DFT results

compound	method	shortest Ta–N bond length between adsorbate and surface [Å]	shortest Ta-Ta bond length at the adsorbate/surface interface [Å]	length of the Ta–Cl bond in the adsorbed state [Å]
TaCl on N-terminated ε-TaN(10$\bar{1}$1)	rev-vdW-DF2	2.00	2.84	2.31